A C atom (bonded to H and 2 C, and to Cu of the surface; one of 2 alike) of intact adsorbed benzaldehyde on clean Cu(111) surface (adsorbed at an areal density of 1.14/nm²) was studied in PBEsol ΔSCF on r2SCAN+rVV10 geometries (remark: not checked against measurements), where its core-level C 1s binding-energy shift (relative to C bonded to H and 2 C in gaseous benzaldehyde, C-C 1.38 to 1.39 Å, after adding the adsorbate-free surface's work function) equals -1.40 eV. Within r2SCAN ΔSCF on r2SCAN+rVV10 geometries, a C atom (in C9H24HfN3; bonded to 2 H, N and C; one of 3 alike) of the adsorbed product of the step O-H* + Hf(NEtMe)4 → O-Hf(NEtMe)3* + HNEtMe on hydroxylated α-Al2O3(0001) surface with 5.1 terminal and 5.1 bridging OH groups per nm² (adsorbed at an areal density of 0.73/nm²) (remark: not checked against measurements; the product may have lower forms) is found to have a core-level C 1s binding-energy shift (relative to C bonded to 2 H, N and C in gaseous Hf(NEtMe)4) of -0.39 eV, an initial-state part of the C 1s shift (relative to C bonded to 2 H, N and C in gaseous Hf(NEtMe)4) of 0.16 eV and a final-state (screening) part of the C 1s shift (relative to C bonded to 2 H, N and C in gaseous Hf(NEtMe)4) of -0.55 eV. A C atom (in a molecule with no bond to the surface; bonded to H and 2 C; one of 5 alike) of intact adsorbed benzaldehyde on Ru(0001), with a full layer of H in fcc hollows (coverage 0.99 per nm²) was studied in RPBE ΔSCF on r2SCAN+rVV10 geometries (remark: not checked against measurements; a charge-transfer final state, so the main line may lie higher), where its core-level C 1s binding-energy shift (relative to C bonded to H and 2 C in gaseous benzaldehyde, a mean over 5 such atoms, after adding the adsorbate-free surface's work function) equals -1.78 eV. A C atom (in C5HF6O2; bonded to H and 2 C) of reacted hexafluoroacetylacetone (enol) (split into C5HF6O2 (on Zn) and H (on O)) on hydroxylated wurtzite-phase ZnO(10-10) carrying 3.0 terminal and 3.0 bridging OH with 3.0 co-adsorbed H2O per nm² (adsorbed at an areal density of 0.75/nm²) was studied in HSE06 ΔSCF on r2SCAN+rVV10 geometries (remark: not checked against measurements; other products may be lower), where its core-level C 1s binding-energy shift (relative to C bonded to H and 2 C in gaseous Hhfac) equals -2.17 eV. Within HSE06 ΔSCF on r2SCAN+rVV10 geometries, a C atom (in C11H20O2; bonded to O and 2 C, and to C of the surface) of reacted 2,2,6,6-tetramethyl-3,5-heptanedione (enol) (turned into C12H23O2 (with CH3 from the slab, on Si)) on amorphous SiO2 with 2.1 OSiMe3 and 2.1 OH per nm² (coverage 0.69 per nm²) (remark: not checked against measurements; one small patch, and a learned potential made the glass; the surface is metastable, as it has a lower form; other products may be lower) is found to have a core-level C 1s binding-energy shift (relative to C bonded to O and 2 C in gaseous Hthd, 1.25, 1.43 and 1.53 Å from its heavy neighbours) of -1.33 eV. Within PBEsol ΔSCF on r2SCAN+rVV10 geometries, a C atom (in C5H7O2; bonded to 3 H and C; one of 2 alike) of reacted acetylacetone (enol) (split into C5H7O2 (on Y) and H (on O)) on fluorinated bixbyite Y2O3(111), with 3.1 bridging F per nm² (coverage 0.52 per nm²) (remark: not checked against measurements; other products may be lower) is found to have a core-level C 1s binding-energy shift (relative to C bonded to 3 H and C in gaseous Hacac, a mean over 2 such atoms) of -1.03 eV. A C atom (in C4H13HfN2O; bonded to 3 H and N; one of 4 alike) of the adsorbed product of the step O-Hf(NMe2)3* + H2O → O-Hf(NMe2)2(OH)* + HNMe2 (earlier: Hf(NMe2)4 binds at O-H and loses NMe2 as HNMe2) on surface-hydroxylated m-HfO2(001) (7.6 OH_br/nm²) (adsorbed at an areal density of 0.95/nm²) was studied in r2SCAN ΔSCF on r2SCAN+rVV10 geometries (remark: not checked against measurements; the product may have lower forms), where its core-level C 1s binding-energy shift (relative to C bonded to 3 H and N in gaseous Hf(NMe2)4, a mean over 8 such atoms) equals -0.37 eV, its initial-state part of the C 1s shift (relative to C bonded to 3 H and N in gaseous Hf(NMe2)4, a mean over 8 such atoms) equals 0.45 eV and its final-state (screening) part of the C 1s shift (relative to C bonded to 3 H and N in gaseous Hf(NMe2)4, a mean over 8 such atoms) equals -0.82 eV. Within RPBE ΔSCF on r2SCAN+rVV10 geometries, a C atom (in C6H14N; bonded to H, N and 2 C; one of 2 alike) of the adsorbed product of the step SiH3(NiPr2) → SiH3* + NiPr2* on clean Al(111) surface (adsorbed at an areal density of 0.91/nm²) (remark: not checked against measurements; the product may have lower forms) is found to have a core-level C 1s binding-energy shift (relative to C bonded to H, N and 2 C in gaseous SiH3(NiPr2), after adding the adsorbate-free surface's work function) of -1.83 eV.